Computed values

Compound & Symmetry & System & Method & Remark & Result & experiment \\
\hline
HfHO & P$\bar{4}$m2, No. 115 & (106)-oriented surface & r2SCAN+rVV10 & - & surface energy 1.44 J/m² & - \\
TaVGe$_2$ & P2$_1$, No. 4 & - & r²SCAN & the magnetic order is undecided & net moment 0.00 μB per atom & - \\
Re2MnB & Cmcm & - & GGA-PBEsol & - & bulk modulus 317 GPa & - \\
Na$_2$CuCoF$_6$ & P2$_1$/c, No. 14 & - & HSE & - & theoretical band gap 3.75 eV & - \\
Ti$_3$Te$_2$ & I4/mmm, No. 139 & - & r²SCAN & - & volume 22.9 Å³ per atom & - \\
ZnGa$_2$S$_4$ & R3m, No. 160 & - & r²SCAN & - & energy of formation -0.74 eV per atom & - \\
Pt$_2$In$_2$Te$_5$ & P6$_3$/mmc, No. 194 & - & r2SCAN+rVV10 & - & energy of formation -0.41 eV per atom & - \\
Cd7CoCr22S40 & C2 & - & r²SCAN & - & largest atomic moment 3.21 μB; magnetisation 0.57 T; lead of parallel spins over the best other order -8 meV per magnetic atom & - \\
Ag$_2$SiO$_3$(O$_2$) & C2/m, No. 12 & - & r²SCAN & - & volume 16.9 Å³ per atom & - \\
Li2SrCr2Se5 & P1 & - & r²SCAN & the magnetic order is undecided & net moment 0.60 μB per atom & - \\
Zr2PON & Pbca & - & r2SCAN+rVV10 & - & net moment 0.00 μB per atom & - \\
CaFe$_3$ & P4mm, No. 99 & - & PBEsol+DMFT at 600 K with a fixed double counting, paramagnetic & - & paramagnet's gap by DMFT 0.0 eV; largest instantaneous local moment along one axis by DMFT 2.56 μB; paramagnet's largest lasting local moment along one axis by DMFT 2.19 μB & - \\
ZnScO$_2$ & P3m1, No. 156 & - & r²SCAN & - & theoretical band gap 0.00 eV & - \\
Pt$_3$Se$_2$ & P$\bar{6}$2m, No. 189 & - & r2SCAN+rVV10 & - & net moment 0.00 μB per atom & - \\
NiFe$_2$O$_4$ & I2$_1$2$_1$2$_1$, No. 24 & - & r2SCAN+U & - & density 5.30 g/cm³ & NiFe2O4 (spinel, Fd-3m): density = 5.38 g/cm³ (X-ray density) \\
BeMoN2 & R3m & - & r²SCAN & - & volume 8.8 Å³ per atom & - \\
Fe$_3$Ir$_3$Ga$_2$B & Fmm2, No. 42 & - & r2SCAN+rVV10 & - & volume 12.8 Å³ per atom & - \\
Zn$_2$Nb$_2$Se$_5$ & P2$_1$/c, No. 14 & - & r2SCAN+rVV10 & - & theoretical band gap 0.28 eV & - \\
TiTaMn$_4$ & P6$_3$mc, No. 186 & - & r²SCAN & - & density 8.87 g/cm³; energy above competing phases 26 meV/atom; cohesive energy 4.34 eV/atom; states at Fermi level 0.72 per eV per atom & - \\
CaY2HfSe6 & C2/c & - & r²SCAN & - & volume 28.6 Å³ per atom & - \\
YbSiN$_2$ & P2$_1$/c, No. 14 & - & r²SCAN & - & volume 12.5 Å³ per atom & - \\
Ta2ON2 & R-3m & - & r²SCAN & - & volume 11.8 Å³ per atom & - \\
Ba4Ni2O7 & C2/m & - & r²SCAN & - & energy of formation -2.21 eV per atom & - \\
monoclinic Ga$_2$O$_3$ & - & (100)-oriented surface & r²SCAN & - & surface energy 0.68 J/m² & - \\
CuMn(CO$_3$)$_2$ & P2$_1$/c, No. 14 & - & r2SCAN+U & - & bulk modulus 113 GPa & - \\
Ca$_3$Zn$_2$S$_5$ & Pnma, No. 62 & - & r²SCAN & - & density 3.13 g/cm³; energy above competing phases 55 meV/atom; cohesive energy 4.20 eV/atom & - \\
CoMoF$_7$ & P2$_1$/m, No. 11 & - & r2SCAN+U+rVV10 & - & theoretical least direct gap 1.48 eV & - \\
ScGe$_3$N$_5$ & Pnma, No. 62 & - & r²SCAN & - & density 4.89 g/cm³; energy above competing phases 55 meV/atom; cohesive energy 4.96 eV/atom & - \\
AuIn$_2$Bi & P$\bar{3}$m1, No. 164 & - & r2SCAN+rVV10 & - & volume 26.2 Å³ per atom & - \\
Hf$_6$V$_2$Ge & P$\bar{6}$m2, No. 187 & - & r²SCAN & - & density 11.50 g/cm³; energy above competing phases 69 meV/atom; cohesive energy 5.88 eV/atom; states at Fermi level 0.51 per eV per atom & - \\
Ca2SiO4 & P212121 & - & r²SCAN & - & net moment 0.00 μB per atom & - \\
Ti$_3$W$_5$Ru$_2$ & P4/mmm, No. 123 & (105)-oriented surface & r²SCAN & - & surface energy 3.09 J/m² & - \\